Computed values

Compound  Symmetry  Functional  E_f [eV/atom]  measured
MnAl  P42/mmc, tetragonal  r²SCAN  -0.3  MnAl (phase not stated): formation enthalpy -43.4 kJ/mol
Ba3SrTa2Mo2O12  Pn-3m, cubic  r²SCAN  -3.0  -
NbVO4F2  P21/c  r2SCAN+rVV10  -2.9  -
Sr3AuPO2  Cmme  r²SCAN  -1.9  -
CrXeF6  P21/c, monoclinic  r2SCAN+rVV10  -2.0  -
Cu6InP3  Pmm2, orthorhombic  r2SCAN+rVV10  -0.1  -
LiHfMnH6  F-43m, cubic  r²SCAN  -0.4  -
AgZrNS  Pmmn  r²SCAN  -1.2  -